The point defect Mo_Al in α-alumina (charge -1, spin 1, about C3 symmetry, nucleus: O with 3 Al at 1.80 to 1.93 Å and 1 Mo at 2.10 Å, 2.1 Å from the atom with the most spin, mean of 3 alike) was studied in r2SCAN on HSE06 geometries (remark: in a test radical the isotropic part was over 25% off the all-electron value), where its isotropic ¹⁷O hyperfine constant A_iso equals -3.68 MHz and its ¹⁷O anisotropic hfi parameter (A∥ − a)/2 equals 1.67 MHz. A nearest-neighbor Hᵢ–W_Hf pair in HZO (HfZrO₄) in No. 7 (polar orthorhombic phase, Hf and Zr in alternate (001) planes, charge -1, spin 1, about C1 symmetry, nucleus: O with 1 W at 2.14 Å, 2 Zr at 2.14 to 2.23 Å and 1 Hf at 2.28 Å, 2.14 Å from the atom with the most spin) was studied in r2SCAN on HSE06 geometries (remark: in a test radical the isotropic part was over 25% off the all-electron value), where its isotropic ¹⁷O hyperfine constant A_iso equals -10.2 MHz and its ¹⁷O anisotropic hfi parameter (A∥ − a)/2 equals 2.79 MHz. Within r2SCAN on HSE06 geometries, a nearest-neighbor N_O–C_O pair in monoclinic zirconia (charge +2, spin 1/2, on the O site with 3 Zr at a mean 2.09 Å and the O site with 3 Zr at a mean 2.09 Å, about C1 symmetry, nucleus: O with 4 Zr at 2.12 to 2.37 Å, 3.53 Å from the atom with the most spin) (remark: in a test radical the isotropic part was over 25% off the all-electron value) is found to have an isotropic ¹⁷O hyperfine constant A_iso of -5.68 MHz and a ¹⁷O anisotropic hfi parameter (A∥ − a)/2 of -1.69 MHz. Within HSE, N on O's site next to interstitial Li in monoclinic HfO2 in P21/c (charge -1, spin 1/2, on the O site with 4 Hf at a mean 2.20 Å, about C1 symmetry, nucleus: O with 4 Hf at 2.10 to 2.27 Å, 2.22 Å from the atom with the most spin) (remark: this charge is never the stable one) is found to have an isotropic ¹⁷O hyperfine constant A_iso of -9.93 MHz, a ¹⁷O anisotropic hfi parameter (A∥ − a)/2 of -7.80 MHz, an integrated spin magnetization in the atom's Voronoi volume of 0.082 electrons, an atomic s spin population ρs (PAW sphere) of 0.001 electrons and a p-orbital spin population in the atom's PAW sphere of 0.027 electrons.